At the ωB97M-V/SMD//B3LYP-D4 level, aqueous-phase Si–H bond breaking induced by OH⁻ in the Si(GeH3)(SiH3)(OH)–H cluster representing SiGe (explicit solvation by 3 further H2O, 1 mol dm⁻³ etchant, by an associative mechanism) (remark: this method missed its lab check) shows an overall free-energy barrier ΔG‡ (25 °C, largest climb from the reactants or any earlier minimum) of 50.5 kJ mol⁻¹, a log10 of the Eyring rate constant per bond (s⁻¹) at 25 °C and 1 M etchant of 3.9 and a log10 of the dilute-limit bimolecular TST rate constant per bond in M⁻¹ s⁻¹ at 25 °C of 6.3.